With LDA, we obtain for Cu₂HgSiTe₄ (Aem2) a shear modulus (Hill average) of 23.60 GPa, a Young's modulus (Hill average) of 62.51 GPa, a highest zone-centre vibration of the computed cell of 335.7 cm⁻¹, an energy relative to the I-42m order of 21.22 meV/atom, a Poisson's ratio (Hill average) of 0.325 and a longitudinal speed of sound in a polycrystal of 3.700 km/s.